hydroxyl-terminated hexagonal La₂O₃(0001) with a surface OH density of 10.0 nm⁻², reaction O-H* + MoO2Cl2 → O-MoO2Cl* + HCl (first ligand exchange), surface supercell of 1.20 nm² by rev-vdW-DF2//r2SCAN+rVV10 (remark: r2SCAN+rVV10 missed its lab check on barriers; a higher saddle may lie on the way; a lower path may exist; the saddle covers only a later part of the step; the saddle covers only part of the step; the saddle may be that of another motion) => Ea,rev (largest minimum-to-saddle rise) 0.03 eV